First-principles data

crystal, system, method, remark, "rms width of the whole ESR spectrum from In, Ga and H hyperfine coupling [mT]", "root-mean-square width of the entire electron spin resonance spectrum arising from indium, gallium and hydrogen hyperfine interactions (neglecting the nucleus that broadens it most) [mT]", spin participation ratio (as a fraction of a cell of about 180 atoms)
amorphous In-Ga mixed oxide with a molar In-to-Ga ratio of 2:1, "O vacancy with one H 2.7 Å away (charge 0; as H on metal; the missing O was bonded to 2 In and 2 Ga; the metals nearest to the vacant site are In at 1.9 Å, Ga at 2.1 Å, In at 2.2 Å, Ga at 2.5 Å and Ga at 3.6 Å)", r2SCAN, not checked against measurements; a learned potential made the glass; this form is never the stable one in HSE06, 315.5, 26.8, 0.050